Formula & Symmetry & Case & Method & Remark & Result \\
\hline
Cu2ZnSiSe4 & Pmn21 & P on Si's site, in the growth that favours it most & r2SCAN with HSE06 band edges & - & defect formation energy of the +1 charge state for E_F at the valence band edge 1.27 eV; defect formation energy of the 0 charge state for E_F at the valence band edge 2.12 eV; defect formation energy of the -1 charge state for E_F at the valence band edge 3.35 eV \\
C & - & migration of the K interstitial, diamond-cubic, charge state +1 & HSE06 & r2SCAN's value in the smaller cell, where this and the later corrections are taken, differs from the larger cell's by 0.26 eV & migration barrier in all three dimensions 2.63 eV \\
Ti₂Ni₂Ir₂ZnAl(100) & #115 & top layer TiNiIrAl, then TiNiIrZn and, on the other side, top layer TiNiIrZn, then TiNiIrAl & r2SCAN & - & mean surface excess energy per unit area 2.37 J/m^2; average of the principal surface stresses (mean of both faces, tension positive) 4.2 N/m \\
brookite TiO2 & Pbca & S on O's site, site 8c at 0.18 0.51 0.35 & r2SCAN with HSE06 band edges & further charges may be stable & (4+/0) thermodynamic transition level above the valence band edge 2.35 eV; (4+/0) thermodynamic transition level below the conduction band edge 1.52 eV \\
Ag₃NbSe₂S₂ & #35 & V_Se center & r2SCAN+rVV10 with HSE06 band edges & - & (0/1-) thermodynamic transition level above the valence band edge 2.08 eV; (0/1-) thermodynamic transition level below the conduction band edge 0.20 eV \\
Sr₆Cr₂RuO₁₂ & #12 & - & r2SCAN & - & shortest Cr–O bond length 1.89 angstrom; shortest Ru–O bond length 1.93 angstrom; shortest Sr–O bond length 2.46 angstrom \\
Ba2MgAs2 & Cmc21 & Co on Mg's site & r2SCAN+rVV10 with HSE06 band edges & - & unpaired-spin count for q = +1 4; unpaired-spin count for q = 0 3; unpaired-spin count for q = -1 2 \\
Th2S3-type Ti₂O₃(100) & - & top layer O, then Ti & r2SCAN+U & - & specific surface energy 1.42 J/m^2 \\